LaCu₂BiO₂Se₂ (space group P4mm, No. 99), substitutional Sb impurity at the Bi site, sublattice concentration 1/4 by LDA (remark: doubtful: it includes the strain energy of another functional's geometry) -> substitution energy 0.0 eV
Y₆Zn₅Sn (space group C2/m, No. 12), substitutional Ni impurity at the Zn site (site 2 of 3), sublattice concentration 1/10 by optB86b-vdW (remark: doubtful: it includes the strain energy of another functional's geometry) -> substitution energy 0.1 eV
In₇P₃As₄ (space group R3, No. 146), substitutional Sn impurity at the As site (site 2 of 2), sublattice concentration 1/8 by HSE06 (remark: doubtful: it includes the strain energy of another functional's geometry) -> substitution energy 2.0 eV
L12 PdCu₃, substitutional Hf impurity at the Pd site, sublattice concentration 1/8 by HSE06 -> substitution energy 1.0 eV
SrRuO3 (space group C2221), K substituting for Sr (10-fold site), 1 in 8 by MACE-MPA-0 (machine-learned potential) -> substitution energy 2.9 eV
Mg₆Ga₅N (space group R3̄c, No. 167), substitutional Si impurity at the Ga site (10-fold site), sublattice concentration 1/10 by WC (remark: doubtful: it includes the strain energy of another functional's geometry) -> substitution energy 0.6 eV
LiMnPO₄ (space group Cmcm, No. 63), substitutional Fe impurity at the Mn site, sublattice concentration 1/4 by HSE06 (remark: not the ground state; doubtful: it includes the strain energy of another functional's geometry) -> substitution energy 0.8 eV
ScCuSnS₃ (space group P2₁/m, No. 11), substitutional Cd impurity at the Cu site, sublattice concentration 1/6 by r²SCAN+rVV10+SOC (remark: doubtful: it includes the strain energy of another functional's geometry) -> substitution energy 1.4 eV
ReI₃ (space group P2₁/m, No. 11), substitutional S impurity at the I site (site 3 of 6), sublattice concentration 1/18 by r²SCAN+rVV10 -> substitution energy 0.7 eV
Mg₄ScRh₅ (space group P4/mmm, No. 123), substitutional Al impurity at the Mg site (next to 5 Mg, 8 Rh and 1 Sc), sublattice concentration 1/16 by PBEsol -> substitution energy -1.5 eV
GeSi₇ (space group I4̄2m, No. 121), substitutional Sb impurity at the Si site (site 2 of 3), sublattice concentration 1/28 by PBEsol -> substitution energy 0.9 eV
Mo₃Zn (space group Pm3̄n, No. 223), substitutional W impurity at the Mo site, sublattice concentration 1/24 by r²SCAN+rVV10 (remark: doubtful: it includes the strain energy of another functional's geometry) -> substitution energy 0.2 eV
Cd₂HgZn₃Se₆ (space group Cm, No. 8), substitutional S impurity at the Se site (next to 1 Cd, 2 Hg and 1 Zn), sublattice concentration 1/18 by PBEsol -> substitution energy -0.1 eV
D019 Fe3Ge (space group P63/mmc), Pd substituting for Ge, 1 in 6 by MACE-MPA-0 (machine-learned potential) -> substitution energy 0.6 eV
ZrIrPt2 (space group P4/mmm), Na substituting for Zr, 1 in 8 by r²SCAN+SOC -> substitution energy 3.9 eV
TiV₅ (space group C2/m, No. 12), substitutional Sc impurity at the Ti site, sublattice concentration 1/4 by optB88-vdW (remark: doubtful: it includes the strain energy of another functional's geometry) -> substitution energy 0.7 eV
Ag₄SSe (space group P4mm, No. 99), substitutional Zn impurity at the Ag site, sublattice concentration 1/16 by BLYP (remark: doubtful: it includes the strain energy of another functional's geometry) -> substitution energy 0.6 eV
Ba₃Au₂Zn₂P₄ (space group P3̄m1, No. 164), substitutional Al impurity at the Zn site, sublattice concentration 1/8 by PBEsol -> substitution energy -0.1 eV
Heusler FeCo2Ge (space group Fm-3m), Mo substituting for Fe, 1 in 8 by r2SCAN -> substitution energy 0.9 eV
Y₂RhNi₃Ga₄ (space group C222, No. 21), substitutional Pb impurity at the Ga site (site 1 of 3), sublattice concentration 1/12 by PBEsol -> substitution energy 1.3 eV
In₃Ga₂Al₃P₈ (space group Cm, No. 8), substitutional Cd impurity at the In site (site 2 of 3), sublattice concentration 1/6 by r2SCAN -> substitution energy 1.2 eV
Pt2Si3 (space group P63/mmc), Re substituting for Si (4-fold site), 1 in 18 by rMS-RPBEl (remark: doubtful: it includes the strain energy of another functional's geometry) -> substitution energy 3.0 eV
Nb₃Au₂ (space group I4/mmm, No. 139), substitutional Mn impurity at the Au site, sublattice concentration 1/10 by PBEsol -> substitution energy 1.1 eV
LaTiPO (space group P4/nmm), Zr substituting for La, 1 in 8 by PBEsol -> substitution energy 1.0 eV
LaIn₂Sn (space group P4/mmm, No. 123), substitutional Ba impurity at the La site, sublattice concentration 1/8 by HSE06 -> substitution energy 1.2 eV
PdTe₅ (space group P2/m, No. 10), substitutional Pb impurity at the Pd site, sublattice concentration 1/4 by HSE06 -> substitution energy 1.3 eV
La2Pd3AuP4 (space group C222), Se substituting for P (site 2 of 3), 1 in 12 by PBEsol -> substitution energy 0.5 eV
CuAl₇ (space group Cm, No. 8), substitutional In impurity at the Al site (next to 8 Al and 4 Cu), sublattice concentration 1/42 by PET-OMAD-S (machine-learned potential) -> substitution energy 0.6 eV
Ti₂HgCl₄ (space group P1̄, No. 2), substitutional Se impurity at the Cl site (site 2 of 2), sublattice concentration 1/16 by rVV10 -> substitution energy 1.4 eV
Mg₅PdAl (space group P4/mmm, No. 123), substitutional In impurity at the Mg site (14-fold site), sublattice concentration 1/20 by BEEF-vdW (remark: doubtful: it includes the strain energy of another functional's geometry) -> substitution energy 0.2 eV
SrNiGe₃ (space group I4mm, No. 107), substitutional Fe impurity at the Ni site, sublattice concentration 1/5 by r²SCAN+rVV10 -> substitution energy 1.3 eV
TiCo₂Ni₃Al₄ (space group P4mm, No. 99), substitutional Zn impurity at the Al site (site 3 of 4), sublattice concentration 1/16 by PET-OMat-S (machine-learned potential) -> substitution energy 0.8 eV